Computed values

AlP (F-43m) with Sn on 6.25% of the Al sites (1.5×10²¹ cm⁻³), periodic array of neutral dopants, at the undoped r2SCAN lattice, no spin-orbit coupling
functional: HSE06 on r²SCAN geometries
remark: this method missed its lab check
optical effective mass of electrons m*_opt: 0.461 m_0
bare free-carrier plasmon energy: 2.13 eV